{"formula": "reaction Ir(C2H4)2(acac)* → Ir(C2H4)2* + acac* on Ir(211) precovered with 7.7 NH per nm²", "case": "1.82 nm² cell, acac: acetylacetonate", "xc": "rev-vdW-DF2", "remark": "this method missed its lab check on clean surfaces' barriers; the barrier may be far too high, as the path may not begin at the reactant's lowest pose; DFT didn't follow the whole path; it binds differently on the clean surface", "ΔETS relative to the clean surface (gas-phase reference for both) [eV]": 2.73}